Simulation summary

| Crystal | System | Theory | Piezoelectric tensor component e33 at fixed internal coordinates [C/m²] | Internal-strain contribution to the piezoelectric constant e33 [C/m²] | Clamped-ion component C33 of the elastic tensor [GPa] |
|---|---|---|---|---|---|
| wurtzite AlN with Zn on 25% of the cation sites and Ti on 25% of the cation sites | stress-free, one quasi-random Al24Zn12Ti12N48 cell, single domain | r2SCAN+rVV10 | -0.84 | 2.43 | 399 |
| cation-deficient wurtzite Zn0.67Mg0.33O with 4.17% of cation sites vacant to compensate Al on 8.33% of cation sites | fully relaxed, single Zn26Mg16Al4O48 SQS, single domain | r2SCAN+rVV10 | -0.38 | 2.15 | 292 |
| Gd-substituted wurtzite GaN (16.7% cation-site substitution) | fully relaxed, single Ga40Gd8N48 SQS, single domain | r2SCAN+rVV10 | -0.89 | 2.10 | 388 |
| w-ZnO | (0001)-oriented film, ε = -3% (biaxial), monodomain | r2SCAN+rVV10 | -0.74 | 1.74 | 369 |